scheelite LuNbO4 (space group I41/a) | PET-OMAD-S (machine-learned potential) (remark: doubtful: the cell is unstable against strain in DFT) | elastic tensor component C11 222.7 GPa | elastic tensor component C12 125.9 GPa | elastic tensor component C13 45.69 GPa | elastic tensor component C33 124.7 GPa | elastic tensor component C44 -5.89 GPa
WSTe (space group R3m), +2% biaxial strain in the (0001) plane, other dimensions held | rVV10 | strain-induced change in total energy 10.75 meV per atom | mean biaxial stress (tension positive) 3.681 GPa
TiVPd₂Si₄ (space group P4/mmm) | N12 | softest optical mode frequency at q = 0 (negative if unstable) 89.77 cm⁻¹
RbMg₄P₂Sb (space group P4/mmm) | MVS | average electron effective mass 0.38 m0